First-principles data

Crystal, Space group, Case, Theory, Remark, Result
"rearranged form of fluorinated α-Al2O3(1-102), with terminal F and bridging F, after adsorbing 4.9 HF per nm²", -, 1.22 nm² cell, r2SCAN+rVV10, "a rebuilt layer, which a real surface needn't reach; from a provisional projection", "mean ICOHP per H-O bond, added H with 1 O neighbors -9.16 eV; avg. H-O bond order from ICOBI, added H on 1 O 0.76"
amorphous indium gallium zinc oxide with an atomic ratio of In:Ga:Zn = 4:1:1, -, "In atom (neighbours O at 2.18, 2.19, 2.30, 2.37 and 2.45 Å; H at 1.72 Å; nearest metal Ga at 3.10 Å; 1.72 Å from the defect) at an O vacancy with one H 3.2 Å away (charge -1; as H on metal; the missing O was bonded to 2 In, 1 Ga and 1 Zn; the metals nearest to the vacant site are Ga at 1.5 Å, In at 1.9 Å, In at 2.1 Å, Ga at 3.7 Å and In at 3.8 Å)", LAK ΔSCF on r2SCAN geometries, "not checked against measurements; a learned potential made the glass; it may ionize in a larger cell; metals trap two of the electrons, and in HSE06 such forms are almost never as stable as charge +1; includes a lasting rearrangement of the glass; without the cell's charged background, about 0.2 eV higher per unit of positive charge", ΔEB(In 3d) with respect to the pristine-film In average 0.04 eV
diamond (111) (H-terminated apart from the reacting site), -, "reaction PH3(g) → PH2* + H* (dissociative adsorption) at two neighbouring top atoms (bare C and bare C), 0.88 nm² cell", transition-state theory on ωB97M-V//r2SCAN+rVV10, r2SCAN+rVV10 missed its lab check on barriers; a spin crossing wasn't calculated; its electronic state is in doubt, "log k (base 10, s⁻¹) referenced to the adsorbed state, T = 700 °C 11.4"
a single W adatom on Ta(110) with Zn in a quarter of its top layer, -, -, RPBE, not checked against measurements; the added element's arrangement is assumed, Ea for hopping along the fast-diffusion direction 1.301 eV; surface exchange barrier 0.837 eV
Si2Ti, Cmcm, "Cd diffusing by the vacancy mechanism, on Si's site, paired with a vacancy of Si, axes a < c < b, rich limits set by the pure elements or spontaneous vacancies, ignoring other compounds", RPBE on r2SCAN geometries, the same calculation in r2SCAN missed its lab check; diffusion in real samples may be far faster, Ti-rich activation energy for diffusion via equilibrium vacancies 0.69 eV; Si-rich activation energy for diffusion via equilibrium vacancies 1.38 eV
Si(111) terminated with one Cl per outermost Si atom, -, "etch step H(g) → H (on the site's own Si), with the surface's Si-Si (the named bond) parted (the first reaction of H• near the Si-Si back bond of (*Si)2SiCl2; once the site has reacted with 1 Cl2), 1.15 nm² cell", RPBE//r2SCAN+rVV10, not checked against measurements; an adsorbed atom starts beneath the surface; includes the strain of a crowded layer, E(product) − E(separated reactants) -2.30 eV
a shorted capacitor of tetragonal (P4mm) BaTiO3 (001) on SrO-ended SrRuO3(001) and under SrO-ended SrVO3(001), -, "17 cation planes thick, ending in TiO2, cubic perovskite SrRuO3 and cubic perovskite SrVO3 strained to fit the film, abrupt single-domain model, polarized away from the top interface, reached by spontaneous reversal from the opposite polarity", LDA on r2SCAN+rVV10 geometries, "the same calculation in HSE06 missed its lab check; sensitive to spin; a band edge is near the Fermi level in r2SCAN+rVV10, so carriers may spill into the film", Schottky barrier for electrons ΦBn (P away from the contact) 0.36 eV; electron barrier Φe at the interface with positive bound polarization charge -0.02 eV; Schottky barrier for holes ΦBp (P away from the contact) 1.41 eV; φBp at the interface where P points from the film into the electrode 1.79 eV
5-atom iron cluster on the bare (0001) face of β-Si3N4, -, unreacted with the surface, r2SCAN+rVV10, "this method missed its lab check; an atom lies within the surface; the surface is metastable, as it has a lower form", "heaped or upright form energy, taken relative to the flat-lying form 0.20 eV"
amorphous In-Zn-O with In:Zn = 1:2, -, "O atom (bonded to 2 In and 2 Zn; 2.95 Å from the defect) at interstitial H (charge -1; as H on metal; nearest metals Zn at 1.6 Å, In at 2.2 Å, Zn at 2.4 Å, Zn at 3.1 Å and In at 3.3 Å)", r2SCAN meta-GGA, "not checked against measurements; a learned potential made the glass; usually not the lowest form at this charge; without the cell's charged background, about 0.2 eV higher per unit of positive charge; with the core hole its sign may differ", O 1s XPS binding energy shift (initial-state approximation) referenced to the mean of all O sites in the defect-free film 0.31 eV; initial-state chemical shift of the O 1s XPS binding energy from the same atom's defect-free value -0.03 eV
amorphous indium gallium zinc oxide with an atomic ratio of In:Ga:Zn = 1:3:6, -, "In atom (neighbours O at 2.12, 2.17, 2.19 and 2.52 Å; nearest metal Zn at 3.09 Å; 2.81 Å from the defect) with the most spin in its sphere at an O vacancy holding one H (charge 0; as H on metal; the missing O was bonded to 1 In, 1 Ga and 2 Zn; nearest metals Ga at 1.9 Å, Zn at 2.0 Å, Zn at 2.3 Å, In at 2.8 Å and Ga at 3.6 Å)", LAK on r2SCAN geometries, not checked against measurements; a learned potential made the glass; it may ionize in a larger cell; the isotropic part lacks core polarization; this form is never the stable one in HSE06, isotropic hyperfine constant A_iso of ¹¹⁵In 6101 MHz; principal hyperfine parameter Aii of ¹¹⁵In (smallest in magnitude) 6031 MHz; ¹¹⁵In HFCC (intermediate-magnitude principal component) 6033 MHz; largest-magnitude eigenvalue of the In-115 hyperfine matrix 6238 MHz
parallel bilayer of CdI2-type ZnBr2 on GaSe in AbbA CaB stacking, -, "sites lettered from the bottom, anions in capitals, strained to a common lattice", r2SCAN+rVV10, not checked against measurements, valence band edge Ev relative to the upper vacuum level (at fractional position 0.21 along the line from Γ to K) -5.951 eV; contribution of layer 1 from the bottom to the valence band maximum 96 %; contribution of layer 2 from the bottom to the valence band maximum 4 %; CBM at M vs. vacuum (top surface) -3.487 eV; proportion of the conduction-band-edge state localised in layer 1 from the bottom 42 %; proportion of the conduction-band-edge state localised in layer 2 from the bottom 58 %
Co(CH2CHCH2)(CO)3* dissociation to Co(CH2CHCH)(CO)3* and H* on the Co/Si-terminated CoSi(100) surface with 14.1 preadsorbed Si atoms per nm², -, 1.56 nm² cell, harmonic transition-state theory on rev-vdW-DF2, this method missed its lab check on clean surfaces' barriers; the surface itself rearranges, log₁₀ of the forward rate constant kf (s⁻¹) at 200 °C 3.7; log₁₀ of the forward rate constant kf (s⁻¹) at 300 °C 5.4; log₁₀ of the forward rate constant kf (s⁻¹) at 400 °C 6.7; log10 of the reactive sticking probability at 300 °C -5.4
CTi, Fm-3m, "Os replacing C, rich limits set by the pure elements or spontaneous vacancies, ignoring other compounds", RPBE on r2SCAN geometries, not checked against measurements, "defect formation energy of dissolved Os, Ti-rich chemical potentials, bulk Os reference 6.12 eV; defect formation energy of dissolved Os, C-rich chemical potentials, bulk Os reference 6.62 eV"
C_2O≡Si• near the interface of SiO2 on 3C-SiC(001), -, "0.8 Å into the 3C-SiC from interface 1, total charge 0, reaction: Si• + HF → Si-F + H", HSE06 hybrid DFT, one path at one site in one model; not checked against measurements, asymptotic reaction energy (separated reactants to separated products) 0.51 eV
"borosilicate glass (Si30B8O72 model, Si:B = 15:4)", -, "reaction Si-O + HCl → Si-Cl + H-O of one molecule with one Si-O bond, at one 1.62 Å bond picked for a low transition state, with the attacked Si bonded to 4 O, and the leaving O to 2 Si at an angle of 127° to the bond", rev-vdW-DF2 on r2SCAN+rVV10 geometries, "barely checked against measurements; the glass is a bond-switching model; probably about 0.2 eV too low, to judge by coupled cluster on molecules", relative TS energy ΔETS (w.r.t. the gas-phase reactant and guest-free glass) 0.82 eV; Ea (from the molecule's lowest state next to the bond) 1.25 eV
single Cd atom on freestanding pristine monolayer 1T-PtS2, -, -, rev-vdW-DF2 on r2SCAN+rVV10 geometries, "the same calculation in r2SCAN+rVV10 missed its lab check; may not be converged; the highest hop lies on one face, not in the crossing", "ETS (through-sheet penetration, free atom = 0) 2.82 eV"
Mo(110) (clean), -, "band of the bend of CH bonded to two C and two Mo (mixed with the bend of CH bonded to two C and Mo; C-C stretch of CH bonded to two C and Mo; the 3rd highest in wavenumber of 5 such; one mode per cell) at the reacting site after the step C5H5* → C5H4* + H* (earlier: Cp is adsorbed alone), 1.1 nm² cell", r2SCAN+rVV10, the product may have lower forms, participation of the named motion in the band 34 %
clean (110) facet of RuO2, -, "ordered monolayer of the thiol C18H38S (R-SH → RS* + H*, R = octadecyl, H* on a surface anion), 5.1 molecules per nm², 2 per cell", optB88-vdW on rev-vdW-DF2 geometries, not checked against measurements; r2SCAN+rVV10's magnetism here may be an artefact; noisy by about 0.05 eV, work function of the unfunctionalized surface 5.75 eV
α-cristobalite SiO2(101) with 4.9 single silanols per nm², -, "band of the C-C stretch of CH3 bonded to C (mixed with the rock of CH3 bonded to C; the 2nd highest in wavenumber of 3 such; one mode per cell) at the reacting site after the step O-H* + Mo(NtBu)2(NMe2)2 → O-Mo(NtBu)2(NMe2)* + HNMe2, 1.6 nm² cell", DFT (PBEsol), the product may have lower forms, average bond length for the stretching mode 1.532 Å
bare NiAl(110), -, "Cl atom (bonded to Nb) of intact adsorbed NbCl5, coverage 1.08 per nm²", r2SCAN ΔSCF on r2SCAN+rVV10 geometries, not checked against measurements, "initial-state part of the Cl 2p3/2 shift (relative to Cl bonded to Nb in gaseous NbCl5, a mean over 5 such atoms, after adding the adsorbate-free surface's work function) -1.43 eV"
BiSbTe3, P2/m, "Sn replacing Te, an ordered alloy, on the 2n site with 1 Sb + 2 Bi neighbours at a mean 3.04 Å", HSE06 hybrid DFT, "an unsure finite-size correction; spin-orbit coupling matters here, and is left out; a charge may not be stable; this method missed its lab check", transition level ε(+2/0) measured from the VBM 0.17 eV; transition level ε(+2/0) measured down from the CBM 0.47 eV
GaN, -, "interstitial H complexed with Fe replacing Ga, net spin 5 μB at charge +1 and 4 μB at charge 0, in a metastable form at charge +1", HISS, this method missed its lab check, transition level ε(+1/0) measured from the VBM 1.14 eV; transition level ε(+1/0) measured down from the CBM 2.92 eV
5L WSe2 with AbA/CaC/BcB/CbC/BaB stacking, -, "sites lettered from the bottom, anions in capitals", optB86b-vdW, not checked against measurements; sensitive to the choice of valence shells, interlayer adhesion energy per interface 24.98 meV/Å^2
AlN, -, "Sb replacing N, charge -1, spin 1/2, about Cs symmetry, nucleus: Sb with 4 Al at 2.36 to 2.41 Å, part of the defect, 2.41 Å from the atom with the most spin", PBEsol on HSE06 geometries, "the sign means little, as η is near 1", CQ(¹²¹Sb) -62.3 MHz